Calculated properties

Within r²SCAN, Zn3MgSe2Te2 (space group Amm2, orthorhombic) (remark: without LO-TO splitting) is found to have a highest zone-center phonon of 289 cm⁻¹.
Within HSE03, V3Se (space group Pm-3n, cubic) (on the lattice of Nb3Se) (remark: without LO-TO splitting) is found to have a highest zone-center phonon of 140 cm⁻¹.
Within MACE-MPA-0 (machine-learned potential), Sr2As2O2Se3 (space group C2/m, monoclinic) is found to have a highest zone-centre vibration of the computed cell of 685.3 cm⁻¹.
Within optB88-vdW, TaVB4 (space group Immm) is found to have a density of states within about 0.2 eV of the Fermi level of 0.395 states/eV per atom.
Within r²SCAN, MnFeSi8 (space group Cmmm) is found to have a density of states within about 0.2 eV of the Fermi level of 0.336 states/eV per atom and a spin polarisation near the Fermi level of -6.99 %.
ordered Sn0.375Si0.625 (space group I-42m, tetragonal) was studied in r²SCAN, where its volume equals 25.2 Å³ per atom.
Within PET-MAD-S 1.6 (machine-learned potential), AuCs4HCl2 (space group P2/m, monoclinic) (+1% uniaxial strain along [010]) is found to have a volume of 41.8 Å³ per atom.
SnAu2BeS4 (space group I-4, tetragonal) was studied in PET-OMat-S (machine-learned potential), where its lowest optical phonon at the zone centre (negative if imaginary) equals -36.76 cm⁻¹.